First-principles data

Cu2MgSiSe2S2 (Fmm2), N replacing Se
functional: r2SCAN with HSE06 band edges
remark: further charges may be stable
unpaired electron count at charge 0: 1
unpaired electron count at charge -1: 0.00

SrAlO(BO3) (Pccn), (010)-oriented surface, top layer O, then Sr, O and B, from the bulk band edges
functional: DFT (r2SCAN)
conduction band minimum below the vacuum level: 1.1 eV

SiAs2 (C2/m)
functional: r2SCAN+rVV10
exfoliation energy normalised by in-plane area: 18.4 meV/Å^2
exfoliation energy E_exf: 77 meV atom⁻¹
monolayer ionization potential: 5.48 eV
depth of the monolayer conduction band minimum below the vacuum level: 4.14 eV

KAuO2 (Pmmm), (011) surface, ending in O over KAu, from the bulk band edges
functional: DFT (r2SCAN)
ionization energy: 5.2 eV